First-principles data

Q: What does r2SCAN+D3(BJ) give for Sn substituting for Al in In7AlAs3Sb5 (P3m1) (1 in 4) (remark: doubtful: the moment doesn't fit the electron count, so bands are partly filled on this k-mesh)?
A: The total spin magnetic moment of the cell is 0.651 μ_B and the max. atomic spin moment m<sub>s</sub> is 0.109 μ_B.

Q: What does DFT (LDA) give for neutral V<sub>Cd</sub> (site 2 of 3) in monoclinic Cd<sub>3</sub>Se<sub>5</sub>TeZn<sub>3</sub> (#8) (36-atom supercell, elemental reference states) (remark: doubtful: it includes the strain energy of another functional's geometry)?
A: The ΔE<sub>f</sub> is 3.18 eV.

Task: estimate the HISS result for trigonal Ga<sub>2</sub>Pt<sub>2</sub>Zn (#164).
Answer: C<sub>33</sub> 289.2 GPa, C<sub>44</sub> 51.01 GPa and VRH Poisson's ratio 0.342

Task: estimate the HISS result for a (11-20)-oriented trigonal F<sub>6</sub>GaNiTl surface (#149) (d<sub>slab</sub> = 5.2 Å).
Answer: electron affinity χ 1.83 eV

Q: What does DFT-r2SCAN give for Fe2CoPt5Ni4 (P1)?
A: The density is 14.60 g/cm^3, the average distance from each atom to its closest neighbor is 2.517 angstrom, the lattice parameter a is 5.368 angstrom, the b lattice parameter is 5.866 angstrom, the c-axis lattice parameter is 5.899 angstrom and the mean nearest-neighbour (NN) distance of platinum for a coordination number of 12 is 2.672 angstrom.

Q: What does DFT-PBEsol give for tetragonal Au<sub>2</sub>RhSc (#139)?
A: The average DOS within approximately ±0.4 eV of the Fermi level is 0.512 states/eV per atom.

Q: What does PET-OMat-S+D3(BJ) (machine-learned potential) give for monoclinic BiSb<sub>3</sub>Se<sub>4</sub>Te<sub>2</sub> (#8)?
A: The formation enthalpy is -0.23 eV/atom.

Task: estimate the DFT-HSE06 result for MgHgCd6S4Se4 (Pm).
Answer: excess enthalpy over a mechanical mixture of R3m HgCd<sub>3</sub>S<sub>2</sub>Se<sub>2</sub> and R3m MgCd<sub>3</sub>S<sub>2</sub>Se<sub>2</sub> 0.350 meV per atom

Task: estimate the DFT-HSE06 result for a (001)-oriented triclinic FInO<sub>3</sub>Se surface (#2) (d<sub>slab</sub> = 13.1 Å).
Answer: computed lowest direct bandgap 5.196 eV

Task: estimate the DFT-r2SCAN result for tetragonal B<sub>4</sub>CO<sub>4</sub> (#82).
Answer: V/N 6.7 Å^3/atom

Q: What does mBEEF give for the (100) surface of CsNa2H3 (Immm) (8.2 Å film)?
A: The VBM depth below vacuum is 4.38 eV.

Task: estimate the DFT-PBEsol result for Au<sub>Pd</sub> (13-fold site) in triclinic As<sub>2</sub>Pd<sub>8</sub>Sn (#2) (1/24 substitution).
Answer: substitutional energy 0.41 eV

Q: What does DFT-r2SCAN give for a (110)-oriented triclinic Mo<sub>13</sub>V<sub>2</sub> surface (#2) (d<sub>slab</sub> = 8.3 Å)?
A: The surface energy γ is 3.50 J m⁻².

Q: What does SCAN+rVV10 give for a (010)-oriented monoclinic BaCd<sub>2</sub>Cs<sub>2</sub>O<sub>4</sub> surface (#12) (d<sub>slab</sub> = 5.9 Å)?
A: The electron affinity χ is 1.68 eV.

Q: What does DFT-PBEsol give for B<sub>Si</sub> in chalcopyrite CdP<sub>2</sub>Si (x_B = 25%)?
A: The computed maximum gap around the Fermi energy is 1.037 eV and the computed HOMO-LUMO gap is 0.000 eV.
As measured, CdP2Si (chalcopyrite, I-42d) has a band gap of 2.21 eV (300 K, pseudodirect, undoped).

Q: What does DFT-PBEsol give for Rb substituting for Cs in CsFeF4 (Pbcm) (1 in 4) (remark: not the ground state)?
A: The total spin magnetic moment of the cell is 20 μ_B and the max. atomic spin moment m<sub>s</sub> is 4.000 μ_B.